crystal & space group & method & remark & result \\
\hline
cubic SrO(100)/cubic antiperovskite Sr3BiN(100) stack & - & r²SCAN+rVV10 & - & W_sep 0.803 J m⁻²; minimum atom–atom distance between film and substrate 2.49 Å; interface dipole barrier -0.569 eV \\
Na2FeAlO4 & P2_1, No. 4 & r²SCAN+U & - & largest atom-resolved magnetic moment 3.74 μB; J_s 0.00 T; energetic preference for ferromagnetism over the lowest-lying alternative ordering -145 meV per magnetic atom \\
Hf9HgPb2 & P4/mmm, No. 123 & r²SCAN & - & mass density 14.15 g/cc; energy above the convex hull of competing phases 45 meV/atom; cohesive energy E_c 5.34 eV atom⁻¹; DOS at E_F 0.67 per eV per atom \\
hexagonal LaZn5(10-10)/cubic CaO(100) stack, coincidence cell 2 & - & r²SCAN+rVV10 & this method failed a lab check: work of separation & W_sep 1.01 J m⁻² \\